compound; system; functional; remark; result
amorphous In-Zn oxide (In:Zn = 1:2); "In atom (neighbours O at 2.10, 2.17, 2.21, 2.23, 2.28 and 2.31 Å; H at 2.30 Å; nearest metal Zn at 3.03 Å; 2.3 Å from the defect) at interstitial H (charge 0; as H on metal; nearest metals Zn at 1.7 Å, Zn at 1.8 Å, In at 2.3 Å, In at 2.7 Å and Zn at 3.5 Å)"; HSE06 on r2SCAN geometries; "a learned potential made the glass; this form is never the stable one in HSE06"; "net s spin on the atom (in its PAW sphere) -0.005 electrons; net p spin on the atom (in its PAW sphere) -0.003 electrons; net d spin on the atom (in its PAW sphere) 0.002 electrons"
EI fragmentation of gaseous Pb(OH) to Pb⁺ (Pb(OH) + e⁻ → Pb⁺ + OH + 2e⁻); -; PBE0-D3(BJ)//ωB97X-D3(BJ); not checked against measurements; thermochemical threshold energy at 0 K 9.79 eV
an O vacancy in amorphous In-Ga-Zn oxide (In:Ga:Zn = 3:1:2); 168-atom sample no. 6, Fermi level at the conduction band minimum, against ½O2; DFT (r2SCAN); "a learned potential made the glass; not checked against measurements; corrected for the glass's own relaxation; a lower path may be missing"; lowest formation energy plus long-range migration barrier (charge +2) 2.99 eV
bare Mo(110); ordered monolayer of the alkyne C6H10 (R-C≡CH → RCC* + ½ H2, R = butyl); r2SCAN+rVV10 on rev-vdW-DF2 geometries; "not checked against measurements; a small difference, which magnifies errors"; "reaction energy per added molecule (on going from 3.58 to 4.09 per nm², negative if favourable) -3.0 eV; reaction energy per added molecule (on going from 4.09 to 4.77 per nm², negative if favourable) -3.8 eV"
GaAs (gallium arsenide); As self-interstitial, charge -1, atom: Ga with 4 As at 2.34 to 2.49 Å, 2.3 Å from the defect; PBEsol ΔSCF on r2SCAN geometries; "such values missed their lab check, which had only other elements; one k-point can split like atoms by about 0.3 eV"; core-level Ga 2p binding-energy shift (relative to the perfect crystal) -0.53 eV
clean Ge(001)-(2×1) surface; "reaction Si2H6(g) → Si2H5* + H* (dissociative adsorption; Si2H5 goes to the Ge atom and H to the Si atom) at the two atoms of one dimer (bare Ge and bare Si), 2.56 nm² simulation cell"; rev-vdW-DF2//r2SCAN+rVV10; r2SCAN+rVV10 missed its lab check on barriers; "activation barrier (from the adsorbed state) 0.40 eV; transition-state energy (relative to the separated reactants) -0.10 eV; reverse barrier 1.66 eV; overall barrier (largest rise from any state to a later one) 0.40 eV"
wurtzite-structure AlN with an overall cation-site In fraction of 16.7% and the dopants filling adjacent cation layers along c in turn; Al40In8N48 supercell, zero stress; DFT (PBEsol); -; "static permittivity perpendicular to c (at fixed strain) 9.05; static permittivity along c (at fixed strain) 10.28"
hydroxylated (0001) surface of α-Al2O3 with a bridging OH density of 15.3 nm⁻²; "O atom (in C4H10AlO; bonded to C and Al; accepting an H bond from O) of the adsorbed product of the step O-H* + AlMe2(OiPr) → O-AlMe(OiPr)* + CH4, at a coverage of 0.73/nm²"; r2SCAN on r2SCAN+rVV10 geometries; the product may have lower forms; "Bader charge of O (ground state) -1.38 e; Bader charge of O (with the core hole, counting its charge) -0.78 e; adsorbate's gain of Bader electrons with the core hole (which overstates the charge transfer) 0.12"
electron-impact cracking of NI2 gas to NI⁺ + I + 2e⁻; -; CCSD(T)//ωB97X-D3(BJ); not checked against measurements; thermochemical threshold energy at 0 K 10.87 eV
NH3 adsorbed on bare amorphous InGaZnO4; coverage 0.86 per nm², intact; r2SCAN+rVV10; one small patch, and a learned potential made the glass; "deformation energy of the surface 0.33 eV; deformation energy of the adsorbate 0.02 eV; interaction energy of the deformed adsorbate and surface -2.00 eV; nonlocal dispersion term of the adsorption energy -0.12 eV; zero-point energy change on adsorption 0.12 eV; highest harmonic wavenumber of the adsorbate 3567 cm-1"
the gas-phase dissociative electron attachment e⁻ + VO(NH2) → V(NH2) + O⁻; -; CCSD(T)//ωB97X-D3(BJ); "not checked against measurements; some of this molecule's thresholds have a large triples correction"; thermochemical threshold energy at 0 K 5.14 eV
Ni diffusion along the Σ9 (114)[1-10] symmetric tilt grain boundary in bcc W; -; DFT (PBEsol); "the same calculation in r2SCAN missed its lab check; may depend on the cell's width"; "activation energy including any defect formation (along [22-1]) 4.37 eV; activation energy in the easiest direction minus the bulk's -2.87 eV; activation energy in the easiest direction minus the bulk's, plus the segregation energy -4.49 eV"
pseudomorphic Ag on Zn(0001); -; DFT (PBEsol); the same calculation in r2SCAN+rVV10 missed its lab check on wetting; "energy per atom to add monolayer 1 from the unstrained bulk metal (negative if it wets) 0.41 eV; energy per atom to add monolayer 2 from the unstrained bulk metal 0.35 eV; energy per atom to add monolayer 3 from the unstrained bulk metal 0.30 eV; change in surface energy from the first monolayer, against the bulk metal 1.12 J/m²; binding energy per atom of the first monolayer against free atoms (positive if bound) 2.68 eV; energy per atom to bury the first monolayer under the substrate's top layer -0.12 eV"
the reaction CH3CH2CHC* → CH3CHCHC* + H* on Al/Ni-terminated NiAl(110); -; optB88-vdW//rev-vdW-DF2; not checked against measurements; reaction energy (each species adsorbed separately) 0.44 eV
structurally amorphous Cu65C35; melt-quenched, frozen ions; PBEsol + Kubo-Greenwood; "the same calculation in r2SCAN missed its lab check on glasses; the cells have too few levels near the Fermi level for a sure extrapolation; the true value may be far higher, owing to localization; some light atoms bonded to each other; not fully relaxed; a learned potential made the glass"; residual resistivity 322 μΩ cm
wurtzite CoO(0001) with 5.7 bridging OH per nm² (a model of cobalt's native oxide); "reaction [C2H3O2]* + MoO2Cl2 → Cl* + [C2H3O2]MoO2Cl* at a full inhibitor layer of acetic acid (bound by AcOH + OH* → C2H3O2* + H2O; 5.7 per nm²), 1.40 nm² cell, gas at 10 Pa"; transition-state theory on r2SCAN+rVV10; "not checked against measurements; from a constrained structure, not a true saddle; in the adsorbed product the ligand only bridges to the surface; its electronic state is in doubt; the product can fall back, so it assumes a further step that takes 1 s; with estimated vibrations"; "log10 of the net rate per site in s⁻¹, ignoring competing reactions (250 °C) -4.5; log10 of the net rate per site in s⁻¹, ignoring competing reactions (400 °C) -6.4; log10 of the net rate per site in s⁻¹, ignoring competing reactions (550 °C) -7.6"